First-principles data

NiGa (space group Pm-3m), cleavage on the (111) plane, cut between atomic planes 0.83 Å apart, with Ga outermost on one side and Ni on the other / r²SCAN / cohesive stress at a rigid separation of 0.15 Å 12.4 GPa / cohesive stress at a rigid separation of 0.3 Å 18.2 GPa / cohesive stress at a rigid separation of 0.45 Å 20.7 GPa / cohesive stress at a rigid separation of 0.55 Å 21.1 GPa / cohesive stress at a rigid separation of 0.6 Å 21.0 GPa / cohesive stress at a rigid separation of 0.8 Å 20.4 GPa
TiN (titanium nitride) (space group #225), decohesion at a (100) layer of hafnium atoms substituting for titanium, Hf at 2.79 atoms per nm² = 1 per 4 primitive cells of the plane, no net charge, fracture between atomic planes spaced 2.12 Å, Ti+N-terminated on both sides / r²SCAN / cohesive stress at a rigid separation of 2.2 Å 2.36 GPa
CdS (cadmium sulphide) (space group #216), cleavage along the (111) plane, complementary Cd- and S-terminated surfaces, initial interplanar distance 2.54 Å at the cleavage plane / r²SCAN / cohesive stress at a rigid separation of 1.4 Å 8.33 GPa / cohesive stress at a rigid separation of 1.9 Å 4.85 GPa / cohesive stress at a rigid separation of 2.6 Å 2.43 GPa / cohesive stress at a rigid separation of 3.6 Å 0.91 GPa
C (carbon) (space group #227), cleavage along the (311) plane, cleaved between atomic layers spaced 0.80 Å apart / r²SCAN / cohesive stress at a rigid separation of 0.15 Å 95.6 GPa / cohesive stress at a rigid separation of 0.3 Å 153.1 GPa / cohesive stress at a rigid separation of 0.45 Å 182.0 GPa / cohesive stress at a rigid separation of 0.55 Å 189.1 GPa / cohesive stress at a rigid separation of 0.6 Å 187.8 GPa / cohesive stress at a rigid separation of 0.8 Å 127.4 GPa
MoSi2 (space group I4/mmm), cleavage through a sheet of Sc on Mo sites in the (001) plane, C11b structure, 2.44 Sc per nm² or 1 per 4 primitive cells of the plane, neutral cell, cut between atomic planes 1.33 Å apart, with Si outermost on both sides / r²SCAN / cohesive stress at a rigid separation of 2.2 Å 4.80 GPa
HfC (hafnium carbide) (space group #225), cleavage along the (100) plane, hafnium and carbon in the top layer of each fracture surface, split between planes spaced 2.32 Å apart / r²SCAN / cohesive stress at a rigid separation of 0.15 Å 19.4 GPa / cohesive stress at a rigid separation of 0.3 Å 28.0 GPa / cohesive stress at a rigid separation of 0.45 Å 30.4 GPa / cohesive stress at a rigid separation of 0.6 Å 29.4 GPa / cohesive stress at a rigid separation of 0.8 Å 25.6 GPa / cohesive stress at a rigid separation of 1.05 Å 19.7 GPa